DFT results

[hybrid DFT (HSE06)] potassium magnesium sulfide K₄MgS₃ (space group C2/m): magnetic moment per atom = 0.0 μB/atom
[DFT (r2SCAN)] Sm₂SbSi₆N₁₁ (space group P4bm) (remark: 4f moments left out): magnetic moment per atom = 0.0 μB/atom
[r2SCAN+rVV10] CuCd intermetallic (space group Pm3̄m): magnetic moment per atom = 0.0 μB/atom
[r2SCAN+rVV10] GaBi₂AsTe₆ (space group P3m1): magnetic moment per atom = 0.0 μB/atom
[r2SCANh] NiPtS2 (space group Pmna): magnetic moment per atom = 0.0 μB/atom
[r2SCAN+rVV10] In₂ZnO₂F₄ (space group P4₂/mnm): magnetic moment per atom = 0.0 μB/atom
[DFT (r2SCAN)] Ta2Si4O13 (space group P321): magnetic moment per atom = 0.0 μB/atom
[r2SCAN+U] Ti₆FeSbO₁₆ (space group P2) (remark: the magnetic order is undecided): magnetic moment per atom = 0.2 μB/atom
[hybrid DFT (HSE06)] NbSbO₄ (space group Pna2₁): magnetic moment per atom = 0.0 μB/atom
[r2SCAN+rVV10] cesium lead copper bromide CsPbCu₄Br₇ (space group F4̄3m): magnetic moment per atom = 0.0 μB/atom
[DFT (r2SCAN)] Ta₂Bi₄SrO₁₁Te (space group Pmc2₁): magnetic moment per atom = 0.0 μB/atom
[DFT (r2SCAN)] manganese cobalt boride Mn₃CoB₄ (space group Cmc2₁): magnetic moment per atom = 0.9 μB/atom
[r2SCAN+U] neodymium manganese oxide Nd₇Mn₉O₂₈ (space group Pm) (remark: 4f moments left out): magnetic moment per atom = 0.6 μB/atom
[DFT (r2SCAN)] GaPON2 (space group P21): magnetic moment per atom = 0.0 μB/atom
[r2SCAN+U] bismuth copper oxide BiCuO₂ (space group Pbca): magnetic moment per atom = 0.0 μB/atom
[DFT (r2SCAN)] ordered Mg₀.₅Zn₀.₅O (space group P4/nmm): magnetic moment per atom = 0.0 μB/atom